Computed values

O interstitial close to the Si(001)/HfO₂ interface, 0.5 Å into the amorphous HfO2 from interface 1, the upper (001) face of Si against HfO2, bonded to 1 Hf + 2 Si at charge 0, bonded to 1 Hf + 1 Si at charge -2
functional: HSE06 hybrid DFT
remark: one site in one model; one charge is only metastable; its rebonding leaves an atom further out short of a bond; the defect moves or rebonds away from this site; not converged with the cell's size; this method missed its lab check
thermodynamic transition level ε(0/-1) relative to the Si valence band maximum: 3.89 eV
EC − Et (0/-1, Si): -2.76 eV
(0/-1) charge transition level above the VBM of amorphous HfO₂: 6.08 eV
CTL (0/-1) depth below the a-HfO₂ CBM: -0.52 eV

H interstitial close to the Si(001)/Si₄O₅N₂ interface, 1.3 Å into Si from interface 1, 1 N bond(s) at q = +1, 1 Si bond(s) at q = -1
functional: HISS
remark: one site in one model; one charge is only metastable; its rebonding leaves an atom further out short of a bond; its depth differs with its charge; the same calculation in HSE06 missed its lab check
thermodynamic transition level ε(+1/0) relative to the Si valence band maximum: 1.62 eV

Si on Hf's site near the interface of Hf0.5Zr0.5O2/SiO2 on Si(001), amorphous Hf₀.₅Zr₀.₅O₂ side of the first SiO₂/Hf₀.₅Zr₀.₅O₂ boundary, interface 2, depth 0.9 Å, site coordinated to 6 O
functional: HSE06 hybrid DFT
remark: one site in one model; one charge is only metastable; the glass itself may hold the carrier; not converged with the cell's size; this method missed its lab check
thermodynamic transition level ε(0/-1) relative to the Si valence band maximum: 2.10 eV
EC − Et (0/-1, Si): -0.98 eV
(0/-1) charge transition level above the VBM of amorphous SiO₂: 5.58 eV
CTL (0/-1) depth below the a-SiO₂ CBM: 1.90 eV
(0/-1) charge transition level above the VBM of amorphous Hf₀.₅Zr₀.₅O₂: 5.22 eV
CTL (0/-1) depth below the a-Hf₀.₅Zr₀.₅O₂ CBM: 0.09 eV

Si vacancy near the Si₂N₂O/Si(001) interface, 0.9 Å into the Si from interface 2, at a site bonded to 1 N + 1 O + 2 Si
functional: HISS
remark: one site in one model; a broken-symmetry spin state; the same calculation in HSE06 missed its lab check
thermodynamic transition level ε(+1/0) relative to the Si valence band maximum: 0.29 eV

Si vacancy near the HfSiO₄/Si(001) interface, on the Si side, 3.1 Å from interface 1 (HfSiO₄ on the top (001) face of Si), site with 4 Si nearest neighbors
functional: HSE06 hybrid DFT
remark: one site in one model; one charge is only metastable; includes a wider rearrangement of the stack; the defect moves or rebonds away from this site; this method missed its lab check
thermodynamic transition level ε(0/-1) relative to the Si valence band maximum: 1.36 eV
EC − Et (0/-1, Si): -0.23 eV
(0/-1) charge transition level above the VBM of amorphous HfSiO₄: 4.14 eV
CTL (0/-1) depth below the a-HfSiO₄ CBM: 1.75 eV

near-interfacial V_O (H added) in SiO₂/Si(001), 0.5 angstroms inside the SiO₂ (amorphous) from interface 1
functional: HISS
remark: one site in one model; one charge is only metastable; the passivant doesn't stay bonded at the defect; its rebonding leaves an atom further out short of a bond; the same calculation in HSE06 missed its lab check
thermodynamic transition level ε(+3/+1) relative to the Si valence band maximum: -1.43 eV
thermodynamic transition level ε(+2/+1) relative to the Si valence band maximum: -2.90 eV

H_i near the interfaces of the ZrO₂/SiO₂/Si(001) stack, 2.4 Å into amorphous ZrO₂ from interface 2, the first SiO₂/ZrO₂ interface, bonded to 1 O at charge +1 and to 2 Zr at charge -1
functional: r2SCAN meta-GGA
remark: one site in one model; one charge is only metastable; the H stays a proton, with its electrons on the stack's own atoms; the same calculation in HSE06 missed its lab check
thermodynamic transition level ε(0/-1) relative to the Si valence band maximum: -0.23 eV